[DFT-PBEsol] orthorhombic NaSr₂Ca₂B₃N₆ (#69): me* = 0.38 m_0